DFT-r2SCAN gives Hg2Zn6S6TeSe in Pm (remark: doubtful: it includes the strain energy of another functional's geometry) a formation energy per atom of -0.70 eV per atom.
DFT-PBEsol predicts that TaMo8 in I4/mmm has a formation energy per atom of -0.06 eV per atom.